Simulation summary

NaAlBr₄ (sodium tetrabromoaluminate) [I4̄2m] was studied in r2SCAN+rVV10, harmonic, where its lowest optical phonon at Γ (negative if imaginary) by r2SCAN equals 38 cm⁻¹, its highest phonon at Γ without the LO shift by r2SCAN equals 399 cm⁻¹, its lowest phonon among the waves that double the cell (negative if imaginary) by r2SCAN equals -14 cm⁻¹, its most imaginary phonon (negative, or 0 if there is none) by r2SCAN equals -14 cm⁻¹ and its top of the phonon spectrum by r2SCAN equals 431 cm⁻¹.